Calculated properties

Within HSE12s, neutral O in an interstitial position in Tl$_2$SeI$_4$ (space group I4/mmm) (simulation box of 28 atoms) is found to have a theoretical widest band gap in the vicinity of the Fermi level of 1.754 eV and a theoretical ε(lowest unoccupied) − ε(highest occupied) of 1.754 eV.

Within hybrid DFT (HSE06), Zr replacing Ta in Ta$_2$O$_5$ (space group Pmmn) (doped with 25% zirconium) is found to have a theoretical widest band gap in the vicinity of the Fermi level of 2.238 eV, a theoretical ε(lowest unoccupied) − ε(highest occupied) of 0.000 eV, a total magnetization of the cell of 1 Bohr magnetons and a maximum local spin moment of 0.311 Bohr magnetons. In experiments on undoped Ta2O5 (phase not stated), the band gap is 3.9 eV.

Within B1WC, Si$_3$C (space group R3) is found to have a theoretical widest band gap in the vicinity of the Fermi level of 1.395 eV and a theoretical ε(lowest unoccupied) − ε(highest occupied) of 1.395 eV.

Within r²SCAN+D3(BJ), Zr$_2$IBr$_5$ (space group Amm2) is found to have a theoretical widest band gap in the vicinity of the Fermi level of 1.269 eV and a theoretical ε(lowest unoccupied) − ε(highest occupied) of 0.327 eV.

Sb replacing Se (site 6 of 8) in a sheet of HfPt$_4$S$_2$Se$_8$ (1 out of 16) was studied in TASK (remark: doubtful: the cells may differ in a second way, such as a distortion that only some of them made, so their differences needn't come from the stated change), where its theoretical widest band gap in the vicinity of the Fermi level equals 1.310 eV.

Al$_6$PAs$_5$ (space group P$\bar{4}$m2) was studied in TASK, where its theoretical widest band gap in the vicinity of the Fermi level equals 2.333 eV and its theoretical ε(lowest unoccupied) − ε(highest occupied) equals 2.333 eV.

Mg replacing Cu in CaLaCuSe$_2$Te (space group Cmcm) (1 out of 6) was studied in DFT (LDA), where its theoretical widest band gap in the vicinity of the Fermi level equals 0.772 eV and its theoretical ε(lowest unoccupied) − ε(highest occupied) equals 0.000 eV.

Within vdW-DF-cx, a neutral Li antisite on the Ag site in LiAgCl$_2$ (space group I$\bar{4}$2d) (simulation box of 32 atoms) is found to have a theoretical widest band gap in the vicinity of the Fermi level of 2.965 eV and a theoretical ε(lowest unoccupied) − ε(highest occupied) of 2.965 eV.